Computed values

Calculations on nitrogen replacing oxygen (4-fold site) in AuSrO2 in C2/m (site fraction 1/12) with MS-PBEl yield a net spin moment of the cell of 1 μB and a largest spin moment on one atom of 0.481 μB.

With TPSS, we obtain for neutral antisite magnesium on the sodium sublattice in Bi2Mg2NaK in P4mm (periodic cell with 24 atoms) (remark: doubtful) a net spin moment of the cell of 0.119 μB and a largest spin moment on one atom of 0.012 μB.

Calculations on a neutral cadmium vacancy (next to 3 S and 1 Se) in Cd3Mg3S5Se in Pm (periodic cell with 24 atoms) with TASK (remark: doubtful: the moment doesn't fit the electron count, so bands are partly filled on this k-mesh) yield a net spin moment of the cell of 1.789 μB and a largest spin moment on one atom of 0.381 μB.

With r²SCAN+rVV10, we obtain for manganese replacing vanadium (site 1 of 2) in GaCrV2O6 in R3 (site fraction 1/8) a net spin moment of the cell of 6 μB and a largest spin moment on one atom of 3.897 μB.